| Compound | Symmetry | Functional | DOS within ~0.4 eV of EF [states/eV per atom] | Direction-averaged Drude plasma frequency [eV] | Orientationally averaged ρλ figure of merit [10⁻¹⁶ Ω m²] | E − E(CsCl-type) [meV per atom] |
|---|---|---|---|---|---|---|
| BaZn | P4/mmm | DFT-PBEsol | 0.807 | 5.056 | 13.03 | -0.59 |